{"formula": "ThCoSi", "sg": "P63/mmc", "case": "(10-13) surface", "xc": "r2SCAN meta-GGA", "surface energy σ [J m-2]": 1.47}